Computed values

With r2SCAN, we obtain for Rb2NaTiOF5 (I4mm) a principal EFG component V$_{zz}$ at the O site of -2.40 ×10²¹ V/m², an EFG asymmetry parameter η at the O site of 0.00, an O quadrupolar coupling magnitude of 1.48 MHz and a highest O NQR frequency of 0.445 MHz.

Calculations on Pd$_{5}$Sb$_{2}$Te$_{2}$ (C2/m) with r2SCAN yield a principal EFG component V$_{zz}$ at the Sb site of 6.04 ×10²¹ V/m², an EFG asymmetry parameter η at the Sb site of 0.40, a Sb quadrupolar coupling magnitude of 79.3 MHz, a highest Sb NQR frequency of 23.1 MHz, a principal EFG component V$_{zz}$ at the Te site of -11.8 ×10²¹ V/m² and an EFG asymmetry parameter η at the Te site of 0.70.